First-principles data

Cu₅NiAl₆Se₁₀S₂ (Pmm2) by r2SCAN => formation energy from the elements -0.8 eV per atom
TaMnRu₂ (Fm3̄m) by r2SCAN => formation energy from the elements -0.4 eV per atom